First-principles data

* ScInN$_2$ (R3m): PBEsol static dielectric constant ε$_0$ 12.6
* cubic BAs: GW (G0W0 from LDA) computed band-gap energy 1.82 eV [measured: band gap = 1.82 eV (zincblende)]
* V$_2$Mg$_3$As$_3$ (R32): LDA net magnetic moment μ 0.54 μB per atom
* PbHgNa$_2$Li$_4$ (P4/mmm), +0.8% biaxial strain in the (001) plane: BLYP mean atomic volume 21.6 Å³ per atom
* Fe5Mo3 (Im-3m): EAM (force field) min. optical phonon freq. at Γ (imag. as negative) 123.2 cm^-1
* TiSSe (P3m1): PBE+D3(BJ) min. optical phonon freq. at Γ (imag. as negative) 134.0 cm^-1
* NbSTe (P6$_3$mc): rev-vdW-DF2 DOS within ~0.2 eV of E$_F$ 1.114 states/eV per atom
* ZnCl$_2$ (R$\bar{3}$m): rVV10 min. optical phonon freq. at Γ (imag. as negative) 113.9 cm^-1
* VFe3N (P4/mmm), -1% biaxial strain in the (110) plane: PBEsol (remark: doubtful) relative change in the (110) interplanar spacing 0.687 %
* cubic CaTiO3 (Pm-3m), at 1.5 GPa: rigid-ion Morse (force field) min. optical phonon freq. at Γ (imag. as negative) 135.2 cm^-1
* Zr$_2$PbBaO$_6$ (I4mm), +0.8% biaxial strain in the (001) plane: PET-OMAD-S (machine-learned potential) elastic strain energy 1.537 meV per atom, average in-plane stress (σ$_{xx}$ + σ$_{yy}$)/2 (tensile > 0) 2.110 GPa
* Cu$_4$NCl (P$\bar{4}$3m): SevenNet-l3i5 (machine-learned potential) (remark: without LO-TO splitting) highest-frequency Γ mode without LO–TO splitting 492 cm^-1
* Ga$_2$BeO$_4$ (P2$_1$/m), +2.4% biaxial strain in the (001) plane: PBE (remark: without LO-TO splitting) highest-frequency Γ mode without LO–TO splitting 802 cm^-1
* Ru$_2$TaTi (Fm$\bar{3}$m): PBE VRH Poisson's ratio 0.358, polycrystalline longitudinal elastic wave velocity v$_l$ 5.327 km s⁻¹, transverse elastic wave velocity in the polycrystal 2.503 km s⁻¹, Θ$_D$ (elastic) 337.8 K
* Nb$_5$Zr (P2/m), -0.75% uniaxial strain along [010]: PBE DOS within ~0.2 eV of E$_F$ 1.492 states/eV per atom, elastic strain energy 0.100 meV per atom, stress along the uniaxial loading direction (positive for tension) -0.357 GPa
* MoW$_2$Nb (Cmm2): PBEsol unit-cell parameter a 3.171 Å, lattice constant b 4.493 Å, lattice parameter c 8.979 Å, density ρ 14.45 g/cm3, mean distance to the closest neighbouring atom 2.718 Å, shortest bond length from W to its first coordination sphere 2.703 Å
* Cu2ZnHfSe4 (I-4), +2% uniaxial strain along [001]: MACE-MPA-0 (machine-learned potential) mean atomic volume 23.8 Å³ per atom
* TaSbO$_5$ (Pm): PBEsol0 computed band-gap energy 3.35 eV
* Ti$_2$SnPb$_3$O$_9$ (P4/mmm): SevenNet-l3i5 (machine-learned potential) (remark: without LO-TO splitting) highest-frequency Γ mode without LO–TO splitting 728 cm^-1
* CrWGe$_2$Si$_2$ (Amm2), +1% biaxial strain in the (001) plane: r2SCAN+SOC mean atomic volume 13.7 Å³ per atom
* PbTlI$_3$ (Pm$\bar{3}$m), at 4 GPa: PBE unit-cell parameter a 5.982 Å, density ρ 6.147 g/cm3, mean distance to the closest neighbouring atom 3.239 Å, shortest bond length from I to its first coordination sphere 2.991 Å, first-shell I bond distance (max.) 2.991 Å, relative volume change -15.90 % [measured: PbTlI3 (Cmcm) at ambient pressure: density = 6.6 g/cm³ (measured density)]
* GaInS$_2$ (R3m): PET-OMat-S+D3(BJ) (machine-learned potential) min. optical phonon freq. at Γ (imag. as negative) 46.59 cm^-1
* PbAg$_2$GeO$_4$ (P$\bar{3}$m1): SevenNet-l3i5 (machine-learned potential) (remark: without LO-TO splitting) highest-frequency Γ mode without LO–TO splitting 560 cm^-1
* MoW$_4$N$_5$ (P$\bar{6}$m2), -1% biaxial strain in the (0001) plane: PBEsol DOS within ~0.2 eV of E$_F$ 0.499 states/eV per atom, average in-plane stress (σ$_{xx}$ + σ$_{yy}$)/2 (tensile > 0) -7.400 GPa